Au2 Fe1 La5 (#55)
functional: r2SCAN
calculated Eg (with SOC): 0.00 eV

C1 F3 Na2 O3 Y1 (#61)
functional: r2SCAN
formation energy relative to the convex hull: 0.0 meV atom⁻¹
energy of cohesion: 5.46 eV atom⁻¹
calculated density: 3.49 g/cm3

Cr1 Fe1 Hf1 (#74)
functional: r2SCAN
ε″ (interband, 3 eV): 18
ε″ (interband, 5 eV): 8.7

Ga6 Ir5 Ni1 (#10)
functional: r2SCAN
Bader partial charge averaged over Ni sites: -0.10 e
Bader partial charge averaged over Ir sites: -0.95 e
Bader partial charge averaged over Ga sites: 0.80 e

Cu1 S3 Sm1 Sr1 (#62)
functional: r2SCAN
Bader partial charge averaged over Sr sites: 1.56 e
Bader partial charge averaged over Sm sites: 1.92 e
Bader partial charge averaged over Cu sites: 0.39 e
Bader partial charge averaged over S sites: -1.29 e

2H-silver aluminate
functional: r2SCAN
Bader partial charge averaged over Ag sites: 0.52 e
Bader partial charge averaged over Al sites: 2.58 e
Bader partial charge averaged over O sites: -1.55 e

TlAg5F6 (C2/m)
functional: r2SCAN shifted to the HSE06 gap
calculated onset–gap separation (E_onset − E_gap): 0.72 eV
threshold energy for direct absorption of 10 per micrometer: 3.63 eV
linear absorption coefficient (direct transitions, 589 nm): 0.00 per μm
ideal solar cell efficiency for a 0.5 μm thick absorber with direct absorption only: 2.3 %

Ga1 Pd2 Pt3 (#12)
functional: r2SCAN
Bader volume averaged over Pd sites: 14.7 Å^3
Bader volume averaged over Pt sites: 16.6 Å^3
Bader volume averaged over Ga sites: 10.6 Å^3

Au8 Sn3 (#12)
functional: r2SCAN
unscreened intraband plasma energy: 5.51 eV
minimum unscreened plasma energy over polarizations: 4.54 eV
lowest-energy plasmon: 10.13 eV
LSPR quality factor −ε′/ε″ (λ = 633 nm): 0.74
total solar absorptance of an opaque surface: 27 %
light transmittance τv of a 10 nm layer: 22 %

AgPd2Te4 (P2/m)
functional: r2SCAN+rVV10
resistivity–mean free path product along the worst axis: 26.1 ×10⁻¹⁶ Ω m²

As1 Cl2 Na5 S4 (#38)
functional: r2SCAN+rVV10
VB1–VB2 splitting: 0.22 eV

C3H10N10O2 (P-1)
functional: r2SCAN+rVV10
VB1–VB2 splitting: 0.00 eV

VMo2B2 (Cmmm)
functional: r2SCAN
interband ε2 averaged over 800–2500 nm: 41

Au1 Ba2 Zn1 (#160)
functional: r2SCAN+rVV10
Bader partial charge averaged over Ba sites: 0.83 e
Bader partial charge averaged over Au sites: -1.37 e
Bader partial charge averaged over Zn sites: -0.29 e

C5H8Cl3MnNO (#14)
functional: r2SCAN+rVV10
calculated E_gap: 1.8 eV

Cu2 In9 Sr3 (#71)
functional: r2SCAN
R(450 nm): 65 %
R(550 nm): 62 %
R(633 nm): 61 %
R(650 nm): 61 %